{"formula": "Ba8Nb7VO28", "sg": "Cm", "xc": "DFT-r2SCAN", "mean atomic volume [Å³/atom]": 20.2}